First-principles data

We ran r2SCAN+rVV10 on Fm-3m Pt(111) on R-3 CaSnO3(0001) and found that its shortest interfacial contact distance is 2.76 Å and its interface dipole potential step ΔV is 2.58 eV.
When tetragonal KAgO (101)/trigonal SiO2 (10-10) is calculated with r2SCAN+rVV10, the shortest interfacial contact distance is 1.57 Å.